DFT results

Formula	System	Functional	Nuclear quadrupole coupling constant of ¹⁷O [MHz]	net unpaired spin inside the atomic Voronoi polyhedron [electrons]
m-HfO₂	Pd_Hf, charge -3, spin 1/2, about C1 symmetry, nucleus: O with 2 Hf at 1.94 to 2.05 Å and 1 Pd at 2.09 Å, 2.09 Å from the atom with the most spin	r2SCAN on HSE06 geometries	-1.56	0.047